At the rev-vdW-DF2 level, the reaction SiH2I2* → SiHI2* + H* on Ru/Si-terminated CsCl-type RuSi(110) precovered with 5.1 I per nm² (surface cell area 0.97 nm²) (remark: this method missed its lab check on clean surfaces' barriers) shows an activation barrier from the adsorbed reactant of 0.55 eV and an energy of the transition state relative to the gas-phase reactant of 0.02 eV.
At the RPBE//rev-vdW-DF2 level, the reaction Al(acac)(CH3)* → Al(CH3)* + acac* on Al/Ru-terminated RuAl(110) (acac: acetylacetonate) (remark: DFT didn't follow the whole path) shows an activation barrier from the adsorbed reactant of 0.61 eV.
At the r2SCAN+rVV10//rev-vdW-DF2 level, Rh–(Me-amd) bond cleavage in Rh(Me-amd)(CO)2* on Rh(111), giving Rh(CO)2* + Me-amd* (Me-amd: N,N'-dimethylacetamidinate) (remark: the same calculation in rev-vdW-DF2 missed its lab check; a ligand is bound by another atom than usual; the slab's lower magnetic state isn't used) shows an activation barrier from the adsorbed reactant of 0.30 eV.
At the rev-vdW-DF2 level, the reaction Hf(N(CH3)2)2(NH2)(Cp)* → Hf(N(CH3)2)2(Cp)* + NH2* on Hf/N-terminated HfN(100) (remark: this method missed its lab check) shows an activation barrier from the adsorbed reactant of 0.87 eV.
At the RPBE//rev-vdW-DF2 level, the dissociation of adsorbed IrH(PF3)4 into adsorbed Ir(PF3)4 and H on N-precovered Ir(111) (3.7 N atoms per nm²) (surface cell area 1.61 nm²) (remark: an adsorbed state may be short-lived; the barrier may be too low, as DFT didn't follow the whole path; the reactant is unbound in this method, so this means little) shows an activation barrier from the adsorbed reactant of 1.21 eV.
At the rev-vdW-DF2 level, H loss from (CH3)3CN* to give CH3C(CH2)(CH3)N* and H* on the Si-terminated (112) facet of tetragonal-phase MoSi2 already carrying 7.3 N adatoms per nm² (surface cell area 1.24 nm²) (remark: this method missed its lab check on clean surfaces' barriers; the surface itself rearranges; an adsorbed state may be short-lived; the layer has a lower arrangement that the search missed; may include a further rebuilding of the surface) shows an activation barrier from the adsorbed reactant of 1.76 eV.
According to optB88-vdW//rev-vdW-DF2, CH2C(ads) → CHC(ads) + H(ads) on Al-terminated D023-ZrAl3(110) (remark: the same calculation in rev-vdW-DF2 missed its lab check) has an activation barrier from the adsorbed reactant of 1.22 eV.
According to optB88-vdW//rev-vdW-DF2, the reaction Si3H8* → SiH3SiHSiH3* + H* on Si-terminated CoSi2(111) precovered with 3.4 acac per nm² (1.49 nm² cell, acac: acetylacetonate) (remark: the same calculation in rev-vdW-DF2 missed its lab check on clean surfaces' barriers; the layer has a lower arrangement that the search missed; the barrier may be too high, as the path starts above the reactants' lowest state; the surface itself rearranges; the layer rearranges into a higher form than its reference, and a lower one may exist; the barrier may be too low, as DFT didn't follow the whole path) has an activation barrier from the adsorbed reactant of 1.41 eV and an energy of the transition state relative to the gas-phase reactant of 0.90 eV.